| Crystal | Space group | experimental value | Functional | Result |
|---|---|---|---|---|
| manganese iron oxide Mn4FeO8 | C2/m, #12 | - | r2SCAN+U shifted to the HSE06 gap | refractive index at 589 nm (at 53° from a) 2.55; refractive index at 589 nm (at 19° from c) 3.19; refractive index at 589 nm (along b) 3.73 |
| C15H18F2O4 | P2_1, #4 | - | r2SCAN+rVV10 shifted to the HSE06 gap | refractive index at 589 nm (at 43° from c) 1.59; refractive index at 589 nm (along b) 1.67; refractive index at 589 nm (at 20° from a) 1.70 |
| francium iron telluride FrFe2Te3 | Cmcm, #63 | - | r2SCAN+rVV10 shifted to the HSE06 gap | refractive index at 589 nm (along a) 3.63; refractive index at 589 nm (along b) 3.42; refractive index at 589 nm (along c) 3.49 |
| Na6(PO4)2·H2O | C2/c, #15 | Na6(PO4)2(H2O)1 (phase not stated): refractive index = 1.499 (at 589 nm, in the basal plane) | r2SCAN shifted to the HSE06 gap | refractive index at 589 nm (at 18° from c) 1.52; refractive index at 589 nm (along b) 1.53; refractive index at 589 nm (at 31° from a) 1.54 |
| dirhodium trioxide | Pbca, #61 | - | r2SCAN shifted to the HSE06 gap | refractive index at 589 nm (along a) 3.68; refractive index at 589 nm (along b) 3.78; refractive index at 589 nm (along c) 3.53 |
| lithium chromium tungsten oxide LiCrW2O8 | C2/c, #15 | - | r2SCAN+U shifted to the HSE06 gap | refractive index at 589 nm (along b) 2.22; refractive index at 589 nm (at 30° from c) 2.29; refractive index at 589 nm (at 31° from a) 2.36 |
| MnScO3 | P63cm | - | r2SCAN+U shifted to the HSE06 gap | refractive index at 589 nm (across c) 2.20; refractive index at 589 nm (along c) 2.30 |
| AgBiSF2 | Cmcm, #63 | - | r2SCAN shifted to the HSE06 gap+SOC | refractive index at 589 nm (along a) 2.50; refractive index at 589 nm (along b) 2.49; refractive index at 589 nm (along c) 2.22 |
| Li5CuO2S | P4/mmm, #123 | - | r2SCAN shifted to the HSE06 gap | refractive index at 589 nm (across c) 1.96; refractive index at 589 nm (along c) 1.92 |
| CsRbTl2F4 | P2/m | - | r2SCAN shifted to the HSE06 gap | refractive index at 589 nm (perpendicular to the ab plane) 1.76; refractive index at 589 nm (along b) 1.79; refractive index at 589 nm (along a) 1.79 |
| Ag3PSe4 | I-42m, #121 | - | r2SCAN+rVV10 shifted to the HSE06 gap | refractive index at 589 nm (across c) 3.38; refractive index at 589 nm (along c) 3.44 |
| potassium silver zirconium selenide K3AgZr2Se6 | C2/m, #12 | - | r2SCAN+rVV10 shifted to the HSE06 gap | refractive index at 589 nm (perpendicular to the ab plane) 2.67; refractive index at 589 nm (along a) 3.68; refractive index at 589 nm (along b) 3.76 |
| Ba2Sr(AsO4)2 | R-3m, #166 | - | r2SCAN shifted to the HSE06 gap | refractive index at 589 nm (across c) 1.80; refractive index at 589 nm (along c) 1.81 |
| BaTm2NiO5 | Immm | - | r2SCAN+U shifted to the HSE06 gap | refractive index at 589 nm (along a) 2.05; refractive index at 589 nm (along b) 2.03; refractive index at 589 nm (along c) 2.07 |
| gadolinium scandium oxide Gd3ScO6 | R-3, #148 | - | r2SCAN shifted to the HSE06 gap | refractive index at 589 nm (across c) 2.00; refractive index at 589 nm (along c) 1.98 |
| rubidium mercury fluoride RbHg3F7 | C2/m, #12 | - | r2SCAN shifted to the HSE06 gap | refractive index at 589 nm (at 38° from a) 1.71; refractive index at 589 nm (at 15° from c) 1.71; refractive index at 589 nm (along b) 1.76 |
| cesium uranium niobium oxide CsUNbO6 | P2_1/c, #14 | - | r2SCAN shifted to the HSE06 gap | refractive index at 589 nm (along b) 1.84; refractive index at 589 nm (nearly perpendicular to the ab plane) 1.86; refractive index at 589 nm (at 5° from a) 1.92 |
| C15H10BrClO2S | P-1, #2 | - | r2SCAN+rVV10 shifted to the HSE06 gap | refractive index at 589 nm (at 35° from c) 1.80; refractive index at 589 nm (at 55° from c) 1.87; refractive index at 589 nm (at 37° from b) 2.02 |
| barium lead sulfide BaPb5S6 | C2/m, #12 | - | r2SCAN+rVV10 shifted to the HSE06 gap | refractive index at 589 nm (at 38° from a) 3.97; refractive index at 589 nm (along b) 4.00; refractive index at 589 nm (at 19° from c) 4.11 |
| BaGa2TiO6 | C2/c | - | r2SCAN shifted to the HSE06 gap | refractive index at 589 nm (along b) 1.80; refractive index at 589 nm (perpendicular to the bc plane) 1.81; refractive index at 589 nm (along c) 1.90 |
| Sr2Cu2TeSF2 | P4mm | - | r2SCAN shifted to the HSE06 gap | refractive index at 589 nm (across c) 2.59; refractive index at 589 nm (along c) 2.40 |
| C12H19N3O3 | P21 | - | r2SCAN+rVV10 shifted to the HSE06 gap | refractive index at 589 nm (at 25° from a) 1.59; refractive index at 589 nm (at 23° from c) 1.71; refractive index at 589 nm (along b) 1.72 |
| silver gold sulfide AgAuS | P2_1/m, #11 | - | r2SCAN+rVV10 shifted to the HSE06 gap | refractive index at 589 nm (nearly perpendicular to the bc plane) 2.99; refractive index at 589 nm (at 4° from c) 3.64; refractive index at 589 nm (along b) 4.00 |
| lithium zirconium tungsten nitride Li2ZrWN4 | Pmn2_1, #31 | - | r2SCAN shifted to the HSE06 gap | refractive index at 589 nm (along a) 2.84; refractive index at 589 nm (along b) 2.51; refractive index at 589 nm (along c) 2.67 |